Q: What does PBEsol ΔSCF on r2SCAN+rVV10 geometries give for a surface O atom (bonded to 2 Zr, and to Al of the adsorbate; 0.6 Å below the adsorbate-free surface's top heavy atom) beside the adsorbed product of the step O-H* + AlMe2Cl → O-AlMeCl* + CH4 on hydroxylated (001) surface of monoclinic ZrO$_{2}$ with 7.5 bridging OH groups per nm² (coverage 0.93 per nm²) (remark: its lab check passed, but had no case like this; the product may have lower forms)?
A: The E$_{B}$(O 1s) (adsorbate-free surface E$_{vac}$ = 0, calibrated to one experimental line) is 535.12 eV and the XPS chemical shift of O 1s from the substrate component is -0.01 eV.